First-principles data

NbV7Pd in Imm2, no. 44 was studied in r²SCAN, where its mean interatomic distance between vanadium and its 8 nearest neighbouring atoms equals 2.612 angstrom.
MnV2Co6Ge3 in Immm, no. 71 was studied in r²SCAN, where its mean interatomic distance between vanadium and its 8 nearest neighbouring atoms equals 2.462 angstrom.